Computed values

Within hybrid DFT (HSE06), the Si₀.₅Ge₀.₅/Si(110) heterojunction with Cu incorporated interstitially at the interface (1.19×10¹⁴ per cm²) (remark: the alloy is an ordered stand-in) is found to have a segregation energy (from the interior of Si) of 0.02 eV, a segregation energy (from the interior of Si0.5Ge0.5) of -0.14 eV and a partition energy (inside Si0.5Ge0.5 less inside Si) of 0.16 eV.

carbon occupying Ge or Si lattice sites at the interface of germanium on (111)-oriented silicon (0.65×10¹⁴ per cm²) was studied in DFT (r2SCAN), where its segregation energy (from the interior of Si) equals -0.05 eV and its segregation energy (from the interior of Ge) equals -0.20 eV.

Within hybrid DFT (HSE06), oxygen at an interfacial interstitial position in the NiSi(010)/Si(001) contact (1.69×10¹⁴ per cm²) (remark: another sort of site lies lower; an idealized interface; the same calculation in r2SCAN failed its lab check) is found to have a segregation energy (from the interior of Si) of -0.39 eV, a segregation energy (from the interior of NiSi) of -3.12 eV, a partition energy (inside NiSi less inside Si) of 2.73 eV and a shift of the electron barrier (doped less clean) of -0.03 eV.

Within DFT (r2SCAN), S substituting for N at the TiN(111)/GaN(101̄0) interface (3.03×10¹⁴ per cm²) (remark: the contact is strongly strained; the reference site may not be converged; a lone dopant may differ; an idealized interface; this method failed its lab check on Si and Ge) is found to have a segregation energy (from the interior of GaN) of -2.42 eV, a segregation energy (from the interior of TiN) of -2.04 eV and a partition energy (inside TiN less inside GaN) of -0.39 eV.

Within DFT (r2SCAN), B in place of Ge or Si at the interface of Si0.5Ge0.5 on Si(110) (0.6×10¹⁴ per cm²) (remark: the alloy is an ordered stand-in) is found to have a segregation energy (from the interior of Si) of -0.17 eV and a segregation energy (from the interior of Si0.5Ge0.5) of 0.07 eV.

interfacial As occupying the Si site in the C54-TiSi₂(010)/Si(001) contact (1.35×10¹⁴ per cm²) was studied in DFT (r2SCAN) (remark: the contact is strongly strained; an idealized interface; this method failed its lab check), where its segregation energy (from the interior of Si) equals -0.93 eV, its segregation energy (from the interior of C54-TiSi2) equals -0.23 eV and its partition energy (inside C54-TiSi2 less inside Si) equals -0.70 eV.

the Na interstitial at the interface between the Si layer and the underlying Si₀.₇₅Ge₀.₂₅(001) (1.66×10¹⁴ per cm²) was studied in DFT (r2SCAN) (remark: the alloy is an ordered stand-in), where its segregation energy (from the interior of Si0.75Ge0.25) equals 0.01 eV, its segregation energy (from the interior of Si) equals -0.15 eV and its partition energy (inside Si less inside Si0.75Ge0.25) equals 0.16 eV.

the Cl interstitial at the interface between the Si layer and the underlying Si₀.₇₅Ge₀.₂₅(001) (1.66×10¹⁴ per cm²) was studied in hybrid DFT (HSE06) (remark: the alloy is an ordered stand-in), where its segregation energy (from the interior of Si0.75Ge0.25) equals -0.05 eV, its segregation energy (from the interior of Si) equals -0.03 eV and its partition energy (inside Si less inside Si0.75Ge0.25) equals -0.02 eV.

Within DFT (r2SCAN), Ge in place of Ga at the interface of Pd(001) on GaAs(001) (0.78×10¹⁴ per cm²) (remark: the reference site may not be converged; an idealized interface; this method failed its lab check on Si and Ge) is found to have a segregation energy (from the interior of GaAs) of -1.16 eV.

Se impurity on the As site at the Pd(001)/GaAs(001) interface (1.56×10¹⁴ per cm²) was studied in hybrid DFT (HSE06) (remark: the reference site may not be converged; a lone dopant may differ; an idealized interface; the same calculation in r2SCAN failed its lab check on Si and Ge), where its segregation energy (from the interior of GaAs) equals -1.13 eV.

Within DFT (r2SCAN), C in place of N at the interface of TiN(111) on GaN(10-10) (0.76×10¹⁴ per cm²) (remark: the contact is strongly strained; the reference site may not be converged; an idealized interface; this method failed its lab check on Si and Ge) is found to have a segregation energy (from the interior of GaN) of -1.05 eV and a segregation energy (from the interior of TiN) of 0.58 eV.

Within DFT (r2SCAN), B substituting for Si at the PdSi(001)/Si(111) interface (0.65×10¹⁴ per cm²) (remark: an idealized interface; this method failed its lab check) is found to have a segregation energy (from the interior of Si) of -0.45 eV and a segregation energy (from the interior of PdSi) of -1.14 eV.

Within hybrid DFT (HSE06), Bi in place of Si at the interface of NiSi2(001) on Si(001) (1.69×10¹⁴ per cm²) (remark: an idealized interface; the same calculation in r2SCAN failed its lab check) is found to have a segregation energy (from the interior of Si) of -0.18 eV, a segregation energy (from the interior of NiSi2) of -1.45 eV and a partition energy (inside NiSi2 less inside Si) of 1.27 eV.

Al on the shared Ge/Si sublattice at the interface of NiSi₀.₅Ge₀.₅(010) with Si₀.₅Ge₀.₅(001) (1.62×10¹⁴ per cm²) was studied in DFT (r2SCAN) (remark: an idealized interface; this method failed its lab check), where its segregation energy (from the interior of Si0.5Ge0.5) equals -1.36 eV, its segregation energy (from the interior of NiSi0.5Ge0.5) equals -0.01 eV and its partition energy (inside NiSi0.5Ge0.5 less inside Si0.5Ge0.5) equals -1.35 eV.

Within DFT (r2SCAN), antimony occupying Ge or Si lattice sites at the interface of germanium on (001)-oriented silicon (0.84×10¹⁴ per cm²) is found to have a segregation energy (from the interior of Si) of 0.04 eV and a segregation energy (from the interior of Ge) of -0.13 eV.

Within DFT (r2SCAN), Li as an interstitial at the interface of Si0.5Ge0.5 on Si(110) (0.6×10¹⁴ per cm²) (remark: the alloy is an ordered stand-in) is found to have a segregation energy (from the interior of Si) of -0.12 eV and a segregation energy (from the interior of Si0.5Ge0.5) of 0.02 eV.

In substituting for Si at the MoSi₂(110)/Si(111) interface (1.95×10¹⁴ per cm²) was studied in DFT (r2SCAN) (remark: the contact is strongly strained; an idealized interface; this method failed its lab check), where its segregation energy (from the interior of Si) equals -1.29 eV, its segregation energy (from the interior of MoSi2) equals -2.50 eV and its partition energy (inside MoSi2 less inside Si) equals 1.21 eV.

fluorine at an interfacial interstitial position in the NiGe(101)/Ge(111) contact (0.9×10¹⁴ per cm²) was studied in DFT (r2SCAN) (remark: another sort of site lies lower; an idealized interface; this method failed its lab check), where its segregation energy (from the interior of Ge) equals -1.53 eV and its segregation energy (from the interior of NiGe) equals -2.92 eV.

Within DFT (r2SCAN), an interfacial B impurity occupying the Al, Ga or In site in the In₀.₅Al₀.₅P-on-In₀.₅Ga₀.₅P(001) heterostructure (0.78×10¹⁴ per cm²) is found to have a segregation energy (from the interior of In0.5Ga0.5P) of -0.01 eV, a segregation energy (from the interior of In0.5Al0.5P) of -0.09 eV and a shift of the band offsets (In0.5Al0.5P less In0.5Ga0.5P) of 0.00 eV.

Within hybrid DFT (HSE06), B substituting for Si at the NiSi(100)/Si(111) interface (1.3×10¹⁴ per cm²) (remark: a nearly equal site gives another shift; the contact is strongly strained; the reference site may not be converged; an idealized interface; the same calculation in r2SCAN failed its lab check) is found to have a segregation energy (from the interior of Si) of -0.78 eV, a segregation energy (from the interior of NiSi) of -1.31 eV and a partition energy (inside NiSi less inside Si) of 0.53 eV.

Within DFT (r2SCAN), interstitial O at the type-B CoSi₂(111)/Si(111) interface (1.95×10¹⁴ per cm²) (remark: the contact is strongly strained; an idealized interface; this method failed its lab check) is found to have a segregation energy (from the interior of Si) of 0.04 eV, a segregation energy (from the interior of CoSi2) of -1.16 eV and a partition energy (inside CoSi2 less inside Si) of 1.20 eV.

Cl as an interstitial at the interface of WSi2(110) on Si(001) (1.12×10¹⁴ per cm²) was studied in hybrid DFT (HSE06) (remark: another sort of site lies lower; an idealized interface; the same calculation in r2SCAN failed its lab check), where its segregation energy (from the interior of Si) equals -2.82 eV, its segregation energy (from the interior of WSi2) equals -8.73 eV, its partition energy (inside WSi2 less inside Si) equals 5.92 eV and its shift of the electron barrier (doped less clean) equals 0.03 eV.

Within DFT (r2SCAN), the chlorine interstitial at the interface between SiO₂ and the Si₀.₇₅Ge₀.₂₅(001) substrate (0.83×10¹⁴ per cm²) (remark: another sort of site lies lower; a nearly equal site gives another shift; an idealized interface; this method failed its lab check) is found to have a segregation energy (from the interior of Si0.75Ge0.25) of -1.95 eV.

Within hybrid DFT (HSE06), La in place of Ni at the interface of NiSi(100) on Si(111) (1.3×10¹⁴ per cm²) (remark: another sort of site lies lower; the contact is strongly strained; an idealized interface; the same calculation in r2SCAN failed its lab check) is found to have a segregation energy (from the interior of NiSi) of -2.43 eV.